r2SCAN gives LuScNi4 [F-43m] a plasma frequency of 3.32 eV, a rms Fermi velocity of 3.12 ×10⁵ m/s and a resistivity times mean free path of 15.3 ×10⁻¹⁶ Ω m².
r2SCAN predicts that SrNiPd2In4 intermetallic [R-3m] has a plasma frequency of 5.10 eV, a rms Fermi velocity of 7.64 ×10⁵ m/s, a resistivity times mean free path of 15.3 ×10⁻¹⁶ Ω m², a lowest plasma frequency of 2.79 eV, a highest plasma frequency of 5.92 eV and a resistivity times mean free path along best axis of 11.6 ×10⁻¹⁶ Ω m².
r2SCAN gives barium gold arsenide (Ba6Au2As) [Pnnm] a plasma frequency of 1.45 eV, a rms Fermi velocity of 2.22 ×10⁵ m/s, a resistivity times mean free path of 57.0 ×10⁻¹⁶ Ω m², a lowest plasma frequency of 1.23 eV, a highest plasma frequency of 1.72 eV and a resistivity times mean free path along best axis of 44.2 ×10⁻¹⁶ Ω m².
r2SCAN gives Co2WGa intermetallic [P4/mmm] a plasma frequency of 4.58 eV, a rms Fermi velocity of 5.82 ×10⁵ m/s, a resistivity times mean free path of 14.5 ×10⁻¹⁶ Ω m², a lowest plasma frequency of 3.94 eV, a highest plasma frequency of 4.87 eV and a resistivity times mean free path along best axis of 13.3 ×10⁻¹⁶ Ω m².
r2SCAN predicts that Mg6InGa intermetallic [P4/mmm] has a plasma frequency of 7.41 eV, a rms Fermi velocity of 10.9 ×10⁵ m/s, a resistivity times mean free path of 10.1 ×10⁻¹⁶ Ω m², a lowest plasma frequency of 7.23 eV, a highest plasma frequency of 7.50 eV and a resistivity times mean free path along best axis of 9.87 ×10⁻¹⁶ Ω m².
r2SCAN predicts that Ca4Cu3Al intermetallic [Pmm2] has a plasma frequency of 3.95 eV, a rms Fermi velocity of 4.87 ×10⁵ m/s, a resistivity times mean free path of 16.8 ×10⁻¹⁶ Ω m², a lowest plasma frequency of 2.98 eV, a highest plasma frequency of 4.74 eV and a resistivity times mean free path along best axis of 12.0 ×10⁻¹⁶ Ω m².
r2SCAN+rVV10 gives Sb3O2S2 [C2/m] a plasma frequency of 2.84 eV, a rms Fermi velocity of 4.93 ×10⁵ m/s, a resistivity times mean free path of 32.7 ×10⁻¹⁶ Ω m², a lowest plasma frequency of 1.76 eV, a highest plasma frequency of 4.08 eV and a resistivity times mean free path along best axis of 18.4 ×10⁻¹⁶ Ω m².
r2SCAN+rVV10 predicts that silver bismuth tin selenide (AgBi2SnSe4) [P2/m] has a plasma frequency of 3.84 eV, a rms Fermi velocity of 6.89 ×10⁵ m/s, a resistivity times mean free path of 24.6 ×10⁻¹⁶ Ω m², a lowest plasma frequency of 3.01 eV, a highest plasma frequency of 4.98 eV and a resistivity times mean free path along best axis of 15.5 ×10⁻¹⁶ Ω m².
r2SCAN gives scandium palladium antimonide (Sc6Pd5Sb) [Cmmm] a plasma frequency of 3.45 eV, a rms Fermi velocity of 4.43 ×10⁵ m/s, a resistivity times mean free path of 19.7 ×10⁻¹⁶ Ω m², a lowest plasma frequency of 2.90 eV, a highest plasma frequency of 4.21 eV and a resistivity times mean free path along best axis of 14.0 ×10⁻¹⁶ Ω m².
r2SCAN predicts that Tm3Ir intermetallic [Pnma] has a plasma frequency of 2.07 eV, a rms Fermi velocity of 2.36 ×10⁵ m/s, a resistivity times mean free path of 29.8 ×10⁻¹⁶ Ω m², a lowest plasma frequency of 1.97 eV, a highest plasma frequency of 2.18 eV and a resistivity times mean free path along best axis of 29.0 ×10⁻¹⁶ Ω m².
r2SCAN predicts that rhodium palladium arsenide (RhPd3As2) [Ibam] has a plasma frequency of 3.80 eV, a rms Fermi velocity of 4.74 ×10⁵ m/s, a resistivity times mean free path of 17.6 ×10⁻¹⁶ Ω m², a lowest plasma frequency of 2.75 eV, a highest plasma frequency of 4.35 eV and a resistivity times mean free path along best axis of 14.1 ×10⁻¹⁶ Ω m².
r2SCAN gives Y4PtIn3 intermetallic [P4/mmm] a plasma frequency of 3.95 eV, a rms Fermi velocity of 5.40 ×10⁵ m/s, a resistivity times mean free path of 18.4 ×10⁻¹⁶ Ω m², a lowest plasma frequency of 3.16 eV, a highest plasma frequency of 4.29 eV and a resistivity times mean free path along best axis of 16.1 ×10⁻¹⁶ Ω m².
r2SCAN predicts that CaIrIn4 intermetallic [Cmcm] has a plasma frequency of 4.55 eV, a rms Fermi velocity of 6.71 ×10⁵ m/s, a resistivity times mean free path of 16.8 ×10⁻¹⁶ Ω m², a lowest plasma frequency of 3.81 eV, a highest plasma frequency of 5.57 eV and a resistivity times mean free path along best axis of 11.3 ×10⁻¹⁶ Ω m².
r2SCAN gives CaAu2Sn intermetallic [Fm-3m] a plasma frequency of 6.27 eV, a rms Fermi velocity of 9.75 ×10⁵ m/s and a resistivity times mean free path of 13.4 ×10⁻¹⁶ Ω m².
r2SCAN gives Pd9CuGa2 intermetallic [P4/mmm] a plasma frequency of 3.89 eV, a rms Fermi velocity of 2.94 ×10⁵ m/s, a resistivity times mean free path of 11.0 ×10⁻¹⁶ Ω m², a lowest plasma frequency of 3.71 eV, a highest plasma frequency of 3.98 eV and a resistivity times mean free path along best axis of 10.8 ×10⁻¹⁶ Ω m².
r2SCAN gives Hf6CP2 [P21/c] a plasma frequency of 2.24 eV, a rms Fermi velocity of 2.62 ×10⁵ m/s, a resistivity times mean free path of 27.7 ×10⁻¹⁶ Ω m², a lowest plasma frequency of 1.85 eV, a highest plasma frequency of 2.55 eV and a resistivity times mean free path along best axis of 21.3 ×10⁻¹⁶ Ω m².
r2SCAN gives Y4PtGa12 intermetallic [Im-3m] a plasma frequency of 3.51 eV, a rms Fermi velocity of 6.33 ×10⁵ m/s and a resistivity times mean free path of 27.6 ×10⁻¹⁶ Ω m².
r2SCAN predicts that Sc6RuZn3 intermetallic [P21/m] has a plasma frequency of 1.31 eV, a rms Fermi velocity of 1.88 ×10⁵ m/s, a resistivity times mean free path of 58.0 ×10⁻¹⁶ Ω m², a lowest plasma frequency of 1.01 eV, a highest plasma frequency of 1.49 eV and a resistivity times mean free path along best axis of 46.5 ×10⁻¹⁶ Ω m².
r2SCAN+rVV10 gives rubidium zinc chloride (Rb3ZnCl6) [Cmc21] a plasma frequency of 2.00 eV, a rms Fermi velocity of 9.52 ×10⁵ m/s, a resistivity times mean free path of 116 ×10⁻¹⁶ Ω m², a lowest plasma frequency of 0.00 eV, a highest plasma frequency of 3.47 eV and a resistivity times mean free path along best axis of 38.7 ×10⁻¹⁶ Ω m².
r2SCAN predicts that titanium iridium germanide (TiIrGe) [Pnma] has a plasma frequency of 2.62 eV, a rms Fermi velocity of 2.26 ×10⁵ m/s, a resistivity times mean free path of 17.1 ×10⁻¹⁶ Ω m², a lowest plasma frequency of 2.26 eV, a highest plasma frequency of 3.12 eV and a resistivity times mean free path along best axis of 12.8 ×10⁻¹⁶ Ω m².
r2SCAN predicts that SrCaPd2Sn4 intermetallic [Amm2] has a plasma frequency of 4.49 eV, a rms Fermi velocity of 7.60 ×10⁵ m/s, a resistivity times mean free path of 19.4 ×10⁻¹⁶ Ω m², a lowest plasma frequency of 4.45 eV, a highest plasma frequency of 4.52 eV and a resistivity times mean free path along best axis of 17.5 ×10⁻¹⁶ Ω m².
r2SCAN gives Y2ZrRh2 intermetallic [Immm] a plasma frequency of 3.38 eV, a rms Fermi velocity of 3.31 ×10⁵ m/s, a resistivity times mean free path of 15.9 ×10⁻¹⁶ Ω m², a lowest plasma frequency of 2.37 eV, a highest plasma frequency of 4.03 eV and a resistivity times mean free path along best axis of 11.4 ×10⁻¹⁶ Ω m².
r2SCAN gives BaCuZn2 intermetallic [R3m] a plasma frequency of 5.14 eV, a rms Fermi velocity of 6.86 ×10⁵ m/s, a resistivity times mean free path of 14.5 ×10⁻¹⁶ Ω m², a lowest plasma frequency of 2.82 eV, a highest plasma frequency of 5.97 eV and a resistivity times mean free path along best axis of 11.3 ×10⁻¹⁶ Ω m².
r2SCAN+rVV10 gives La8Sb5Te [I-4] a plasma frequency of 1.87 eV, a rms Fermi velocity of 2.02 ×10⁵ m/s, a resistivity times mean free path of 29.8 ×10⁻¹⁶ Ω m², a lowest plasma frequency of 1.84 eV, a highest plasma frequency of 1.93 eV and a resistivity times mean free path along best axis of 27.9 ×10⁻¹⁶ Ω m².